DFT results

In8Te3Se3S2 (#6), +2% biaxial strain in the (001) plane by r2SCAN+D3(BJ) => distance from Se to its farthest first-shell neighbor 2.711 Å, ε⊥ (normal to the (001) plane) -1.629 %
MgTiO3 (P4mm) by mBJ (remark: doubtful) => electron effective mass m* 1.41 m_e
CaCd2P2 (#164), at 6 GPa by DFT-PBEsol (remark: doubtful) => electron effective mass m* 0.17 m_e
EuPbSeTe (#160), -1.5% biaxial strain in the (0001) plane by DFT-PBEsol => total magnetic moment per atom 1.8 μB/atom
CsHgSb (#194) by revPBE => atomic volume 45 Å3/atom
GeSi2N4 (#6), -2% uniaxial strain along [001] by HSE06@PBE => calculated Eg 4.9 eV
LiTiWO5 (#38), -1.5% uniaxial strain along [001] by DFT-PBEsol => atomic volume 12 Å3/atom
NbTi2ReS8 (P3m1), on the lattice of NbW2ReS8 by PBE+D3(BJ) => avg. NN distance rNN 2.408 Å, mean Ti-site bond distance (CN = 6) 2.400 Å
HfSeO, free-standing 2D crystal, +2% biaxial strain in its plane by HSE06@PBE (remark: doubtful) => IP 4.1 eV
PbSn4Se5 (#139), +1.2% biaxial strain in the (001) plane by PET-MAD-S 1.6 (machine-learned potential) => atomic volume 28 Å3/atom
YSc2Ga2N5 (Imm2) by r2SCAN+rVV10+SOC => ΔEf -1.3 eV per atom
Pt6CuAl (#123) by EAM (force field) => G_Hill 67.77 GPa, aggregate Young's modulus Y (VRH) 186.6 GPa, second-order elastic constant C11 322.0 GPa, second-order elastic constant C12 223.1 GPa, second-order elastic constant C13 221.1 GPa, second-order elastic constant C33 302.9 GPa